DFT results

- rhombohedral CaCoCu2 (space group R3m): r²SCAN+rVV10 volume 18.0 Å³ per atom
- hexagonal GdIr3Pt2 (space group P6/mmm): DFT-r2SCAN density of states within about 0.2 eV of the Fermi level 0.774 states/eV per atom, spin polarisation near the Fermi level 2.20 %, shear modulus (Hill average) 102.1 GPa, Young's modulus (Hill average) 268.0 GPa, elastic constant C11 350.5 GPa, elastic constant C12 183.1 GPa
- YCuAu2 (space group P4/mmm): DFT-PBEsol elastic Debye temperature 169.6 K
- tetragonal IrNi2GaB (space group P4/mmm): DFT-HSE06 lowest optical phonon at the zone centre (negative if imaginary) 77.66 cm⁻¹
- orthorhombic WSi3C4 (space group Amm2): DFT-r2SCAN lattice constant a 3.070 Å, lattice constant b 6.348 Å, lattice constant c 9.128 Å, density 5.902 g/cm³, mean distance to the nearest neighbour 1.902 Å
- monoclinic Sn3S2Se4 (space group Cm), biaxial ε_∥ = +1.5%, (001) plane: rVV10 lowest optical phonon at the zone centre (negative if imaginary) 47.02 cm⁻¹
- NbRu2Mo3 (space group Amm2): DFT-r2SCAN density 10.48 g/cm³, mean distance to the nearest neighbour 2.625 Å, lattice constant a 3.109 Å, lattice constant b 4.383 Å, lattice constant c 13.55 Å, mean distance from the Ru site to its first shell of neighbours 2.849 Å
- Hg2SnSiAs4 (space group I-4): PET-MAD-S 1.6 (machine-learned potential) shear modulus (Hill average) 28.04 GPa, Young's modulus (Hill average) 72.82 GPa, elastic constant C11 85.89 GPa, elastic constant C12 48.13 GPa, elastic constant C13 48.48 GPa, elastic constant C33 80.70 GPa
- Cd5S2Se2Te (space group Imm2): PET-MAD-S 1.6 (machine-learned potential) lowest optical phonon at the zone centre (negative if imaginary) 33.00 cm⁻¹, mean lattice thermal conductivity at 300 K 4.420 W/(m K), mean lattice thermal conductivity at 300 K with a single isotope of each element 4.486 W/(m K)
- cubic CdZnSc4O8 (space group F-43m): CAM-B3LYP calculated band gap 7.96 eV
- tetragonal W5Mo3 (space group P4/mmm): DFT-HSE06 formation energy 0.00 eV per atom
- cubic Ba2AuP (space group Fm-3m), biaxial ε_∥ = -0.75%, (111) plane: DFT-HSE06 calculated smallest direct gap 1.304 eV
- rhombohedral Ca2Cd2ZnTe5 (space group R3m): DFT-PBEsol (remark: without LO-TO splitting) highest zone-center phonon frequency 230 cm⁻¹
- Cu2SiO3 (space group Cmc21), +0.8% biaxial strain in the (100) plane: HSE06+D3(BJ) lowest optical phonon at the zone centre (negative if imaginary) 56.50 cm⁻¹
- tetragonal Cs2CdZrO4 (space group I-4): DFT (LDA) shear modulus (Hill average) 13.25 GPa, Young's modulus (Hill average) 36.42 GPa, elastic constant C11 98.22 GPa, elastic constant C12 38.66 GPa, elastic constant C13 44.03 GPa
- tetragonal Li8Al (space group I4/mmm), in the unit cell of Ag8Al: DFT-r2SCAN calculated band gap 0.00 eV